Computed values

r2SCAN+rVV10 gives the reaction O-H* + HfCl4 → O-HfCl3* + HCl at a full inhibitor layer of bis(dimethylamino)dimethylsilane (bound by SiMe2(NMe2)2 + H* → SiC4H12N* + C2H7N; 2.1 per nm²), less one molecule per cell, on OH-terminated amorphous SiO₂ (4.1 OH nm⁻²) (slab cell with a surface area of 1.45 nm²) (remark: not checked against measurements; an unconfirmed saddle; one patch of a glass that a learned potential made; the reference layer relaxed to a lower form; the slab has a lower form) a transition-state energy referenced to the reactants at infinite separation of -0.45 eV, an Ea from the adsorbed state of 0.71 eV and a change in transition-state energy on inhibition, inhibited minus uninhibited, most favourable site on each surface of 0.28 eV.
HSE06-D3(BJ)//r2SCAN+rVV10 gives the reaction [C7H5O2]* + MoCl5 → Cl* + [C7H5O2]MoCl4 at a full inhibitor layer of benzoic acid (bound by PhCOOH + NH2* → C7H5O2* + NH3; 4.3 per nm²), less one molecule per cell, on amorphous Si₃N₄ with 4.3×10¹⁴ cm⁻² NH₂ and 4.3×10¹⁴ cm⁻² NH (slab cell with a surface area of 1.16 nm²) (remark: not checked against measurements; its edge-sharing tetrahedra may be unusually reactive; one patch of a glass that a learned potential made; the slab has a lower form) a transition-state energy referenced to the reactants at infinite separation of 1.51 eV, an E(adsorbed products) − E(separated reactants) of -0.43 eV and a reaction energy between isolated reactants and isolated products of 0.29 eV.